DFT results

Compound & System & Method & Remark & Result \\
\hline
fluorine substituting for oxygen in amorphous InGaZnO₄ with a low density of 5.53 g/cm³ & for EF at the conduction band minimum and ½F₂ and ½O₂ reservoirs, at the oxygen site formerly bound to zinc at 1.84 and 1.87 Å and indium at 2.11 Å & HSE06 (relaxed in HSE06) & a learned potential made the glass; not checked against measurements; one site in one model; may include the glass's own relaxation; the ion has left its site, so it's more like an interstitial near a neutral vacancy; the glass itself moved as HSE06 relaxed it & formation energy in charge state -1 -0.06 eV \\
CHCC_ads on molybdenum (110) & - & rev-vdW-DF2 & this method missed its lab check & formation energy relative to CH₄(g) and H₂(g) 2.62 eV \\
Ru(CH2CHCH) adsorbed on Ru(0001) & - & RPBE//rev-vdW-DF2 & the same calculation in rev-vdW-DF2 missed its lab check & reaction energy of formation from solid ruthenium, gaseous CH₄ and gaseous H₂ 4.48 eV \\
Cp adsorbed on Ir(111) & - & optB88-vdW//rev-vdW-DF2 & the same calculation in rev-vdW-DF2 missed its lab check & formation energy relative to CH₄(g) and H₂(g) 3.80 eV \\
Rh(C2H4)2Cp adsorbed on Rh(111) precovered with 5.1 H per nm² & 1.57 nm² cell & RPBE//rev-vdW-DF2 & the same calculation in rev-vdW-DF2 missed its lab check on clean surfaces & formation energy (against Rh(C2H4)2Cp(g)) 0.39 eV; ΔE_ads relative to the clean surface (positive = weaker adsorption) 0.13 eV \\
CH₃C(N)NC(CH₂)CH₂ on δ-Ni₂Si(100), Ni-terminated, in the b < a < c axis setting & - & rev-vdW-DF2 & this method missed its lab check & E_form (ref. CH₄(g), NH₃(g), H₂(g)) 5.10 eV \\
N_O defect in a-In-Ga-Zn-O with a cation ratio of In:Ga:Zn = 5:1:6 & on the site of the oxygen atom that had bonds of 1.83, 1.90 and 2.20 Å to Ga, Zn and In, EF at the bottom of the conduction band, with respect to ½N₂ and ½O₂ & HISS & a learned potential made the glass; not checked against measurements, and a related check on crystals missed; one site in one model & formation energy in charge state +1 4.88 eV; formation energy in charge state -1 4.22 eV \\